Formula & Symmetry & Case & Functional & Remark & Result \\
\hline
fluorite-type CoSi$_{2}$ & Fm$\bar{3}$m, #225 & V$_{Si}$-mediated P$_{Si}$ diffusion & DFT (r2SCAN) & - & migration energy (E$_{m}$) for three-dimensional transport 2.28 eV; highest saddle-point energy for solute jumps 2.28 eV \\
Ca$_{2}$ZrTiN$_{4}$(31$\bar{1}$) slab & P2/m, #10 & top layer Ca$_{2}$ZrTiN$_{4}$, then Ca$_{2}$ZrTiN$_{4}$ & DFT (r2SCAN) & - & surface formation energy 1.7 J/m^2 \\
ferroelectric orthorhombic HfO$_{2}$ & - & pair made of a hydrogen interstitial defect and a hafnium vacancy & hybrid DFT (HSE06) & the host may rearrange around v_Hf–H_i(0) & charge-state transition level (0/-) referenced to the VBM 1.61 eV; charge-state transition level (0/-) under the CBM 4.47 eV \\
YPd$_{2}$Si$_{2}$(001) slab & I4/mmm, #139 & top layer a half layer of Y, then Si & DFT (r2SCAN) & - & out-of-plane displacement of outer yttrium atoms (positive away from the slab centre) -0.33 Å \\
monoclinic ZrO$_{2}$ & P2$_{1}$/c, #14 & tantalum replacing zirconium & r2SCAN with HSE06 band edges & further charges may be stable & relaxation energy E$_{rel}$ (hole capture, initial charge 0) 0.72 eV; average phonon energy ⟨ħω⟩ for hole trapping at a defect of charge 0 80 meV; lower limit of the Huang-Rhys parameter for hole capture at q = 0 9.0; classical hole capture barrier from the configuration coordinate diagram (initial charge 0) 4.46 eV; PL peak position for radiative hole capture by the 0 charge state 3.59 eV; PL band width W(300 K) for hole capture by the 0 state 0.59 eV \\
ZnSe$_{2}$O$_{5}$ & Pbcn, #60 & lithium interstitial defect, in equilibrium with the host's decomposition products & r2SCAN with HSE06 band edges & further charges may be stable & ΔH$_{f}$ (E$_{F}$ = E$_{VBM}$ + E$_{g}$/2) 1.47 eV \\
GeO & Pca2$_{1}$, #29 & aluminum replacing germanium, growth conditions giving the lowest defect formation energy & r2SCAN+rVV10 with HSE06 band edges & - & formation energy E$_{f}$ of the defect with charge +1 for a Fermi level at the top of the valence band 1.98 eV; formation energy E$_{f}$ of the defect with charge 0 for a Fermi level at the top of the valence band 2.68 eV; formation energy E$_{f}$ of the defect with charge -1 for a Fermi level at the top of the valence band 4.12 eV \\
BeCdSn$_{2}$As$_{4}$ & I$\bar{4}$, #82 & hydrogen interstitial defect, growth conditions giving the lowest defect formation energy & r2SCAN+rVV10 with HSE06 band edges & - & ΔH$_{f}$ (E$_{F}$ = E$_{VBM}$ + E$_{g}$/2) 1.60 eV \\
WNi$_{6}$Ga(001) slab & P4/mmm, #123 & top layer 2 Ni, then WNi and, on the other side, top layer NiGa, then 2 Ni & DFT (r2SCAN) & - & γ$_{avg}$ 2.13 J/m^2; mean surface stress (f$_{xx}$ + f$_{yy}$)/2 (tension positive) 2.4 N/m \\
BeP2 & C2/c & neutral P vacancy, site 8f at 0.17 0.06 0.92, P-rich & DFT (r2SCAN) & - & unrelaxed defect formation energy 3.11 eV; net moment change 1 μ_B \\
Gd2Ni2In & Cmmm & (001) surface, ending in 2 Gd over Ni2In & DFT (r2SCAN) & - & electron work function 3.0 eV \\
Ba$_{5}$Nb$_{2}$Ta$_{2}$O$_{15}$ & P$\bar{3}$m1, #164 & randomly mixed alloy & DFT (r2SCAN) & - & mean nearest-neighbor Nb–O bond distance 1.96 Å; mean nearest-neighbor Ta–O bond distance 1.96 Å \\
Pr$_{2}$O$_{2}$Te & I4/mmm, #139 & nitrogen replacing tellurium & r2SCAN with HSE06 band edges & 4f levels left out & charge-state transition level (+/0) referenced to the VBM 1.59 eV; charge-state transition level (+/0) under the CBM 0.77 eV \\
MgGaF5 & C2221 & Si on Ga's site, in the growth that favours it most & r2SCAN with HSE06 band edges & further charges may be stable & formation energy E$_{f}$ of the defect with charge +1 for a Fermi level at the top of the valence band -4.68 eV; formation energy E$_{f}$ of the defect with charge 0 for a Fermi level at the top of the valence band 1.85 eV \\
LaY$_{3}$O$_{6}$(20$\bar{1}$) slab & C2, #5 & top layer LaO$_{2}$, then Y$_{2}$O, from the bulk band edges & hybrid DFT (HSE06) & - & VBM depth below vacuum 5.6 eV \\
Mg$_{3}$WN$_{4}$ & Pmn2$_{1}$, #31 & oxygen replacing nitrogen, site at 0 0.14 0.6, multiplicity 2, Wyckoff letter a & r2SCAN with HSE06 band edges & - & PL band width W(300 K) for hole capture by the 0 state 0.65 eV \\
OsBr$_{4}$(011) slab & Pbca, #61 & top layer Br, then Br, OsBr$_{3}$ and OsBr$_{3}$ & r2SCAN+rVV10 & - & out-of-plane displacement of outer bromine atoms (positive away from the slab centre) 0.04 Å \\
α-quartz SiO$_{2}$ & P3$_{2}$21, #154 & pair made of sulfur replacing oxygen and sulfur replacing oxygen & hybrid DFT (HSE06) & - & binding energy (Fermi energy at mid-gap, positive = bound) 0.05 eV; binding energy (Fermi energy at the conduction band edge, positive = bound) 0.05 eV; binding energy (neutral pair from neutral constituents, positive = bound) 0.05 eV \\
Nb$_{5}$Ga$_{3}$ & I4/mcm, #140 & neutral niobium vacancy, Wyck. 4b, frac. coords. 0 0.5 0.25, Nb-rich environment & DFT (r2SCAN) & - & unrelaxed defect formation energy 2.80 eV; net moment change 0.0 μ_B \\
zircon-type ScPO4 & I41/amd & interstitial Li & r2SCAN with HSE06 band edges & further charges may be stable & charge-state transition level (+/0) referenced to the VBM 5.44 eV; charge-state transition level (+/0) under the CBM 1.26 eV \\
MnAl$_{0.5}$Ir$_{0.5}$ & P4/mmm, #123 & randomly mixed alloy & DFT (r2SCAN) & - & mean nearest-neighbor Mn–Al bond distance 2.71 Å; mean nearest-neighbor Mn–Ir bond distance 2.68 Å; mean nearest-neighbour Al–Al distance 2.79 Å; mean nearest-neighbor Al–Ir bond distance 2.66 Å; mean nearest-neighbour Ir–Ir distance 2.76 Å \\
ordered In$_{0.875}$Al$_{0.125}$As(110) slab & F$\bar{4}$3m, #216 & top layer As, then In$_{4}$As$_{2}$, from the bulk band edges & r2SCAN+rVV10 & - & electron affinity (EA) 4.7 eV \\
ZnS & - & Sn migration by the interstitial mechanism, zinc-blende, charge +2 & RPA+ on r2SCAN's orbitals & In r2SCAN a form with the displaced host atom further from the guest, or the host further rearranged, lies up to 0.2 eV below the lowest compact form; this method missed its lab check & migration energy barrier for 3D percolation 0.42 eV \\
hafnon (HfSiO$_{4}$) & - & pair made of a silicon-on-hafnium antisite defect and nitrogen replacing oxygen & hybrid DFT (HSE06) & N_O–Si_Hf(+5) may not be converged; N_O–Si_Hf(+4) may not be converged & charge-state transition level (5+/4+) referenced to the VBM 0.70 eV; charge-state transition level (5+/4+) under the CBM 6.54 eV \\